DFT results

| crystal | space group | case | theory | remark | result |
|---|---|---|---|---|---|
| Cu2MnSbS4 | I-42m | neutral Sb vacancy, 32-atom cell, from the pure elements | DFT (PBEsol) | - | formation energy 0.72 eV |
| ordered Ta0.75Nb0.25Ru | P4/mmm, no. 123 | - | MACE-MPA-0 (machine-learned potential) | - | formation energy -0.30 eV/atom |
| Hg4ZnMgSe6 | Cm, no. 8 | - | LC-ωPBE | doubtful: it includes the strain energy of another functional's geometry | energy of mixing from MgHg2Se3 and ZnHg2Se3 in the Imm2 structure 1.169 meV/atom |
| PtKO6I | P312, no. 149 | - | DFT (PBEsol) | - | electron effective mass 1.23 m_e |
| GaRhY (010) | Pnma, no. 62 | 6.4 Å thick film | r²SCAN+SOC | - | work function 3.53 eV |
| Cd2HgTe3 | Cc | (010) surface, 20.7 Å film | HISS | - | calculated band gap 1.65 eV |
| Mg3Cd2Zn3Se8 | Pm | Ga substituting for Zn (site 2 of 3), 1 in 6 | hybrid DFT (HSE06) | doubtful | calculated widest gap near the Fermi level 1.366 eV; net spin moment of the cell 0.500 μB; largest spin moment on one atom 0.093 μB |
| Bi2TaNbO8 | P2 | - | DFT (r2SCAN) | - | mean distance from Bi to its 6 nearest neighbours 2.379 Å |
| barium bismuthate | P-1, no. 2 | - | DFT (PBEsol) | - | density of states within about 0.4 eV of the Fermi level 0.083 states/eV per atom |
| GaKPo2 | I4/mcm, no. 140 | - | DFT (PBEsol) | - | lowest optical phonon at the zone centre (negative if imaginary) 40.15 cm⁻¹ |
| Cu2PS4 | I-42m | (100) surface, 13.3 Å film | hybrid DFT (HSE06) | - | work function 6.37 eV |
| ZnSiO3 | Ibam | Mo substituting for Si, 1 in 8 | DD-RSH-CAM | doubtful | calculated widest gap near the Fermi level 5.562 eV |
| Al2ScSi | P4/mmm, no. 123 | - | DFT (PBEsol) | - | density of states within about 0.4 eV of the Fermi level 0.405 states/eV per atom |
| Al8Nb3Ti | Cm, no. 8 | - | DFT (PBEsol) | - | volume 15.8 Å³/atom |
| MoSi2-type PdTi2 | I4/mmm, no. 139 | Sb-on-Pd substitution, site fraction 1/9 | OFR2 | - | density of states within about 0.4 eV of the Fermi level 0.834 states/eV per atom |
| perovskite CsCaH3 | Pm-3m | neutral H vacancy, 40-atom cell, from the pure elements | DFT (PBEsol) | - | formation energy 1.27 eV |
| WAl5 | P-1 | neutral W-on-Al antisite (next to 9 Al and 3 W), 36-atom cell, W-rich | hybrid DFT (HSE06) | doubtful: it includes the strain energy of another functional's geometry | formation energy 0.58 eV |
| Pd2YGe2 (100) | I4/mmm, no. 139 | 4.2 Å thick film | hybrid DFT (HSE06) | doubtful: it includes the strain energy of another functional's geometry | surface energy 1.28 J/m2 |
| MoTaCN | P-3m1, no. 164 | P-on-C substitution, site fraction 1/8 | r²SCAN-L | - | density of states within about 0.4 eV of the Fermi level 0.341 states/eV per atom |
| Cu4ScLa | P6/mmm, no. 191 | - | PET-OMAD-S (machine-learned potential) | doubtful: it relaxed to a cell whose proportions differ from the given one's by over 8%; without LO-TO splitting | highest zone-center phonon 200 cm-1 |
| Al3Ru2 | I4/mmm, no. 139 | Pt-on-Al substitution (next to 6 Al and 8 Ru), doped with 16.7% platinum | r²SCAN+D3(BJ)+SOC | - | density of states within about 0.4 eV of the Fermi level 0.384 states/eV per atom |
| WLa2N4 (001) | Fddd, no. 70 | 16.4 Å thick film | hybrid DFT (HSE06) | - | ionization potential 5.57 eV |
| MgCoB | P4/nmm | neutral Co vacancy, 24-atom cell, from the pure elements | r²SCAN+rVV10 | - | formation energy 2.53 eV |
| YKSiS4 | P2_1, no. 4 | - | MACE-MPA-0 (machine-learned potential) | - | formation energy -1.44 eV/atom |